Computed values

Within DD-r2SCAN, interstitial Zr in Si (μ_tot(q = +1) = 3 μB, μ_tot(q = 0) = 2 μB) (remark: the spin is unsure; such barriers missed their lab check, and real ones can be far lower) is found to have a Marcus capture barrier (electron capture at charge +1) of 0.30 eV and a classical capture barrier from the configuration-coordinate curves (hole capture at charge 0) of 2.30 eV.

Within scalar-relativistic r2SCAN, a pair of neutral Cu and Ge atoms in vacuum (different orbitals for different spins, lowest state found) is found to have a net number of unpaired spins (0.25 Å apart) of 1, a net number of unpaired spins (0.3 Å apart) of 1, a net number of unpaired spins (0.35 Å apart) of 3, a net number of unpaired spins (0.4 Å apart) of 3, a net number of unpaired spins (0.45 Å apart) of 1 and a net number of unpaired spins (0.5 Å apart) of 3.

Within PBEsol, the Si-terminated fluorite NiSi2(111) / 7 atomic planes of Ta-terminated rock-salt TaN(111) / Si-terminated fluorite NiSi2(111) junction (bottom layer first, near-coincidence cell with 3, 4 and 3 surface unit cells, strain no more than 3%, twist angles between neighbouring crystals' close-packed directions θ1 = 30°, θ2 = 30°, parallel lead orientations (no twin)) (remark: the same calculation in r2SCAN missed its lab check; an idealized interface) is found to have a work of adhesion (between the TaN and the upper NiSi2) of 3.60 J/m².

Interstitial Cr in zinc-blende BP in F4̄3m (electrically neutral) was studied in PBEsol (remark: from a small supercell, whose images affect the defect strongly), where its distance from Cr to B (the 4 nearest B) equals 2.03 Å, its stretching force constant between Cr and B (the 4 nearest B) equals 6.4 eV/Å², its distance from Cr to P (the 6 nearest P) equals 2.34 Å and its stretching force constant between Cr and P (the 6 nearest P) equals 7.1 eV/Å².

the aqueous oxidation of the Si-H bond of Si(OSiH3)(SiH3)(OH)-H (a cluster model of silicon with oxygen) by peracetic acid (3 additional explicit water molecules, 1 M etchant, stepwise oxidation) was studied in ωB97M-V/C-PCM//B3LYP-D4 (remark: this method missed its lab check), where its Gibbs energy barrier at 25 °C (largest rise from the reactants or any minimum reached first) equals 101.0 kJ/mol and its log10 of the Eyring rate per bond in s⁻¹ (25 °C, 1 mol/L of etchant) equals -4.9.

One Cl2 molecule in glassy SiO₂ (diffusion bottleneck of a single cell, in an Si9O9 ring, centered 2.17 Å from the closest atom of the guest-free glass, closest contact d(Cl–O) = 2.71 Å) was studied in r2SCAN on r2SCAN+rVV10 geometries (remark: not checked against measurements; a learned potential made the glass), where its barrier to permeation (highest point of the easiest path through the glass, relative to the free gas) equals 1.70 eV and its barrier to diffusion (highest point of the easiest path through the glass, relative to the lowest site) equals 1.92 eV.

Within r2SCAN + Boltzmann transport with a constant mean free path, HgTl in Pm3̄m (r2SCAN-optimized geometry) (remark: this method missed its lab check) is found to have an apparent carrier density from the size of the mean Hall coefficient at 295 K of 2.19 ×10²² cm⁻³ and a Hall mobility at 295 K per nm of mean free path of 3.16 cm²/(V s).

The removal of one surface atom as RuO2Cl2(g) on Cl adsorbed at 7.9 nm⁻² on Ru(0001) bearing a 0.25 ML (2×2) adlayer of hcp-site O (A = 1.01 nm² per surface cell) was studied in RPBE//r2SCAN+rVV10 (remark: not checked against measurements; an upper bound), where its removal energy (at the easiest site found, with any ligands taken from the surface) equals 2.87 eV.

Within r2SCAN, an O atom (bonded to 2 In and 2 Zn; 3.10 Å from the defect) at an O vacancy (charge +2; the missing O was bonded to 1 In and 3 Zn; nearest metals Zn at 2.0 Å, Zn at 2.3 Å, In at 2.6 Å, Zn at 2.7 Å and Zn at 3.3 Å) in amorphous In-Zn oxide (In:Zn = 1:3) (remark: not checked against measurements; a learned potential made the glass; without the cell's charged background, about 0.2 eV higher per unit of positive charge; with the core hole its sign may differ) is found to have an initial-state O 1s binding-energy shift (relative to its element's mean in the defect-free film) of -0.06 eV and an initial-state O 1s binding-energy shift (relative to the same atom without the defect) of 0.07 eV.

A Ga atom (with a share of the trapped electrons; neighbours O at 1.86, 1.93 and 1.97 Å; nearest metal In at 2.76 Å; 3.13 Å from the defect) at interstitial H (charge -1; as a hydroxyl; nearest metals Zn at 2.5 Å, Ga at 2.8 Å, In at 2.8 Å, In at 3.0 Å and In at 3.0 Å) in amorphous In-Ga-Zn-O (In:Ga:Zn = 2:1:1) was studied in r2SCAN ΔSCF (remark: not checked against measurements; a learned potential made the glass; it may ionize in a larger cell; metals trap two of the electrons, and in HSE06 such forms are almost never as stable as charge +1; without the cell's charged background, about 0.2 eV higher per unit of positive charge), where its core-level Ga 2p binding-energy shift (relative to its element's mean in the defect-free film) equals -0.50 eV.

Within RPBE, boron at the coincidence-lattice interface between the (111) face of Rh and the (001) face of TiN (one solute atom per 1.00 nm², with TiN strained 2.4% and -0.8% to fit a 16:11 surface-cell match at 4.3° rotation) (remark: the same calculation in r2SCAN missed its lab check; an idealized interface, with no sites tried inside the TiN) is found to have a Rice-Wang change in the work of separation per solute atom (negative if embrittling) (solute on the TiN fracture surface) of 2.97 eV.

Within ωB97M-V//r2SCAN+rVV10, adsorbed F₂ on a fluorinated α-Al₂O₃ (0001) surface carrying 15.3 bridging F atoms per nm² (not dissociated, surface concentration 0.73E14 cm-2) (remark: not checked against measurements) is found to have an adsorption energy (negative if bound) of -0.10 eV.

solid Ni(C4H7N2O2)2 (C4H7N2O2 has SMILES CC(=N[O-])C(C)=NO) (molecular crystal, space group C2/c) was studied in PBE0-D4//rev-vdW-DF2 (remark: the same calculation in rev-vdW-DF2 missed its lab check on differences between like compounds; melting and decomposition are ignored; this method overstates metal-organics' vapor pressures, on average over tenfold; the crystal has an imaginary mode), where its log10 of the vapor pressure in Pa (25 °C) equals -7.0, its log10 of the vapor pressure in Pa (200 °C) equals 1.6, its log10 of the vapor pressure in Pa (250 °C) equals 3.0, its log10 of the vapor pressure in Pa (300 °C) equals 4.1 and its sublimation temperature at a vapor pressure of 1 Torr equals 491 K.

A F atom occupying an O lattice site complexed with a F atom occupying an O lattice site in sinoite (N₂OSi₂) (charge state 0) was studied in r2SCAN, where its Bader charge of Si (one atom 1.4 Å from the defect's centre) equals 2.52 e, its Bader charge of Si (one atom 1.6 Å from the defect's centre) equals 2.17 e, its Bader charge of N (one atom 2.3 Å from the defect's centre) equals -2.25 e, its Bader charge of N (one atom 2.6 Å from the defect's centre) equals -2.28 e, its Bader charge of N (one atom 2.7 Å from the defect's centre) equals -2.29 e and its Bader charge of Si (one atom 2.8 Å from the defect's centre) equals 3.08 e.

a free-standing (1̄01) slab of monoclinic (P21/c) HfO₂ with 16 cation layers (adsorbate-free) was studied in r2SCAN+rVV10 (remark: not checked against measurements), where its mean cation Bader charge in cation layer 1 (counted from the surface, mean of both faces) equals 2.59 e, its mean cation Bader charge in cation layer 2 (counted from the surface, mean of both faces) equals 2.65 e, its mean cation Bader charge in cation layer 3 (counted from the surface, mean of both faces) equals 2.65 e, its mean cation Bader charge in cation layer 4 (counted from the surface, mean of both faces) equals 2.66 e, its mean cation Bader charge in cation layer 5 (counted from the surface, mean of both faces) equals 2.65 e and its mean cation Bader charge in cation layer 6 (counted from the surface, mean of both faces) equals 2.65 e.

Within scalar-relativistic r2SCAN, a pair of neutral Cl and Cr atoms in vacuum (lowest state found, φ defined by V(r) = (Z_1Z_2e²/4πε_0r)φ(r)) (remark: not checked against measurements) is found to have a screening function (0.2 Å apart) of 0.267, a screening function (0.25 Å apart) of 0.213, a screening function (0.3 Å apart) of 0.168, a screening function (0.35 Å apart) of 0.133, a screening function (0.4 Å apart) of 0.107 and a screening function (0.45 Å apart) of 0.0871.